DFT results

Within DD-PBE0 on HSE06 geometries, S on O's site in monoclinic HfO2 in P21/c (charge -1, spin 1/2, on the O site with 3 Hf at a mean 2.08 Å, about C1 symmetry, nucleus: Hf with 6 O at 2.14 to 2.26 Å and 1 S at 2.39 Å, with the most spin) (remark: hardly checked against measurements for such a metal; the orbital term is left out, and may be large; the isotropic part lacks core polarization) is found to have a ¹⁷⁷Hf Fermi contact hyperfine interaction of -23.5 MHz and an axial part (A∥ − A$_{iso}$)/2 of the ¹⁷⁷Hf hyperfine tensor of 6.43 MHz.
Within r2SCAN-D4//ωB97X-D3(BJ), dissociative electron ionisation of an isolated NH$_{2}$I molecule giving neutral NH$_{2}$, I⁺ and 2 outgoing electrons (remark: not checked against measurements) is found to have a thermodynamic energy threshold E$_{thr}$ at 0 K of 12.09 eV.
atomic H adsorbed on hydroxylated monoclinic ZrO$_{2}$($\bar{1}$11), with 4.5 bridging OH per nm² (adsorbate density 0.75 nm^-2) was studied in RPBE-D3//r2SCAN+rVV10 (remark: not checked against measurements; a bond of the surface opens), where its adsorption energy (negative if bound) equals -0.93 eV and its adsorption energy referenced to half a gas-phase H$_{2}$ molecule equals 1.35 eV.
The reaction SiH2* → Si* + H2(g) (elimination from an adsorbed fragment; the group's H leaves with one of its own H atoms) bridging neighbouring atoms of two dimers in one row (Ge and Ge) on Ge-terminated Si(001)-(2×1), clean apart from the reaction site, with Ge as the top atomic layer (surface supercell of 2.36 nm²) was studied in transition-state theory on rev-vdW-DF2//r2SCAN+rVV10 (remark: not checked against measurements; the reference surface relaxed to a lower form), where its log10 of the rate coefficient for crossing the barrier, in s⁻¹, at 400 °C equals 0.6, its log10 of the rate coefficient for crossing the barrier, in s⁻¹, at 600 °C equals 3.6, its log10 of the rate coefficient for crossing the barrier, in s⁻¹, at 800 °C equals 5.5 and its log10 of the rate coefficient for crossing the barrier, in s⁻¹, at 1000 °C equals 6.9.